DFT results

Task: estimate the DFT-PBEsol result for Li and Ga co-doped wurtzite ZnO (4.17% and 4.17% of cation sites, respectively) (stress-free, one quasi-random Zn44Li2Ga2O48 cell) (remark: not checked against measurements).
Answer: open-circuit longitudinal sound velocity along the c axis 6.29 km s⁻¹

Q: What does HSE06 on r²SCAN geometries give for an O atom (neighbours Ga at 1.88 Å (which has 4 O), Zn at 2.08 Å (4 O), Ga at 2.10 Å (4 O), Ga at 2.15 Å (6 O); 2.76 Å from the defect) at an O vacancy (charge +1; the missing O was bonded to 3 Ga and 1 Zn; nearest metals Ga at 1.6 Å, Ga at 1.9 Å, Zn at 2.6 Å, Ga at 2.8 Å and Ga at 3.6 Å) in amorphous gallium zinc oxide with an atomic Ga:Zn ratio of 5:1 (remark: not checked against measurements; a learned potential made the glass; this form is never the stable one in HSE06)?
A: The isotropic ¹⁷O hyperfine constant a_iso is -35.8 MHz, the smallest-magnitude ¹⁷O A-tensor principal component is -26.5 MHz, the principal ¹⁷O HFCC (middle in magnitude) is -26.7 MHz and the ¹⁷O hyperfine tensor eigenvalue of greatest magnitude is -54.2 MHz.

Q: What does one-shot HSE06 on r²SCAN+rVV10 orbitals and geometries give for a free-standing Hf0.5Zr0.5O2 slab (parent phase: tetragonal P42/nmc, orientation: (101), cation layers: 5) (indexed on a 3.6 × 3.6 × 5.2 Å cell, Hf and Zr in alternate planes, with 5 H2O taken up on each face per 45 Å² cell) (remark: the same calculation in r2SCAN+rVV10 missed its lab check)?
A: The surface energy γ (mean of both faces, relative to the crystal and free H2O at 0 K) is -0.38 J/m^2 and the integral adsorption energy per H2O, starting from the uncovered film (negative for exothermic uptake) is -0.877 eV.

Q: What does harmonic transition-state theory on optB88-vdW//rev-vdW-DF2 give for the reaction Ta(cyclo[CCHCHCHCH])* → Ta* + cyclo[CCHCHCHCH]* on Al-terminated Al3Ta(110) (remark: the same calculation in rev-vdW-DF2 missed its lab check on barriers; only an estimate, as no saddle converged)?
A: The log10(k_f/s⁻¹) at 200 °C is -12.4, the log10(k_f/s⁻¹) at 300 °C is -7.9, the log10(k_f/s⁻¹) at 400 °C is -4.7 and the log10 k_b (s⁻¹ per site, unit coverages) at 300 °C is 9.6.

Task: estimate the PW6B95-D3(BJ)//ωB97X-D3(BJ) result for the gas-phase abstraction pathway from HfF4 + H to HfF3 + HF (remark: the same calculation in ωB97M-V missed its lab check on activation energies; the saddle lies below the separated products; strong spin-orbit coupling is left out).
Answer: ΔH‡(298 K) relative to separated reactants on the doublet surface 92.3 kJ mol⁻¹

Q: What does TASK on r²SCAN geometries give for SnO2 (P42/mnm) with Hf on 6.25% of the Sn sites (1.7×10²¹ cm⁻³) (periodic array of neutral dopants, at the undoped r2SCAN lattice, no spin-orbit coupling) (remark: not checked against measurements)?
A: The number of free carriers per dopant atom in the host bands is 0.00.

Task: estimate the scalar-relativistic r²SCAN result for an isolated neutral Mn–Cd atom pair (lowest electronic state found, positive if the Cd end is positive).
Answer: dipole moment at a separation of 2.2 Å -0.72 D, dipole moment at a separation of 2.4 Å 0.83 D, dipole moment at a separation of 2.6 Å 0.64 D, dipole moment at a separation of 2.8 Å 0.37 D and dipole moment at a separation of 3 Å 0.14 D

Q: What does transition-state theory on rev-vdW-DF2 on r²SCAN+rVV10 geometries give for one H2 molecule in amorphous C96H54 (a-C:H, [H] = 36 at.%) (remark: the same calculation in r2SCAN+rVV10 missed its lab check on average over such films; the glass is a bond-switching model; uncertain by an order of magnitude or more; a real film may be far more permeable)?
A: The log10 of the permeability coefficient in mol/(m·s·Pa) at infinite dilution and 25 °C, median over 5 simulation cells is -26.4, the log10 of the permeability coefficient in mol/(m·s·Pa) at infinite dilution and 200 °C, median over 5 simulation cells is -21.5 and the log10 of the permeability coefficient in mol/(m·s·Pa) at infinite dilution and 400 °C, median over 5 simulation cells is -19.1.

Task: estimate the r²SCAN+rVV10 result for free-standing Al2O3(100) (θ parent phase, C2/m, thickness of 8 cation layers) (indexed on a 11.8 × 2.9 × 5.6 Å cell, bare) (remark: not checked against measurements).
Answer: surface energy γ (mean of both faces) 1.00 J/m^2, energy relative to the bulk α (corundum, R-3c) phase 203.6 meV per cation, energy of the crystal that it was cut from relative to the bulk α (corundum, R-3c) phase 76.9 meV per cation and size of the vacuum-level shift from one face to the other 0.00 eV

Task: estimate the r²SCAN+rVV10 result for a free-standing (100) film of 8 cation layers cut from tetragonal (P42/nmc) HfO2 (indexed on a 3.6 × 3.6 × 5.2 Å cell, with 3 × (O added as a peroxide) on each face per 37 Å² cell) (remark: not checked against measurements; it may have no barrier to the lower form; only metastable).
Answer: relative change in interlayer spacing from the bulk value for cation layers 1 and 2 (layer 1 at the face with the higher vacuum level) -7.7 %, relative change in interlayer spacing from the bulk value for cation layers 2 and 3 (layer 1 at the face with the higher vacuum level) 4.9 %, relative change in interlayer spacing from the bulk value for cation layers 3 and 4 (layer 1 at the face with the higher vacuum level) 1.2 %, relative change in interlayer spacing from the bulk value for cation layers 4 and 5 (layer 1 at the face with the higher vacuum level) -1.8 %, relative change in interlayer spacing from the bulk value for cation layers 5 and 6 (layer 1 at the face with the higher vacuum level) 2.0 % and relative change in interlayer spacing from the bulk value for cation layers 6 and 7 (layer 1 at the face with the higher vacuum level) 2.2 %

Q: What does rev-vdW-DF2 on r²SCAN+rVV10 geometries give for the reaction Si-CH3 + H2O → Si-OH + CH4 of one molecule with one Si-CH3 bond in porous OSG (SiCOH) with CH3/Si = 2/3 (Si27C18O45H54 cell) (at one 1.83 Å bond picked for a low transition state, with the attacked Si bonded to 3 O and 1 C, and the leaving C to 3 H and 1 Si at angles of 110°, 110° and 112° to the bond) (remark: not checked against measurements; the glass is a bond-switching model)?
A: The relative energy ΔE of the reactant complex (free gas + empty glass = 0) is -0.34 eV.

Q: What does r²SCAN+rVV10 give for W on Se's site in free-standing monolayer WSe2 (2H) under 2% biaxial compression?
A: The equilibrium charge state at midgap is 0.00 e.